BaSr₂Zn, (110)-oriented film, about 8 Å thick (on the ordered crystal's own axes), with La for the outermost Ba / HSE12s+SOC / computed E_g 0.0 eV
WIr₂Ga in P4/mmm / PBEsol / Debye temperature (elastic) 365.2 K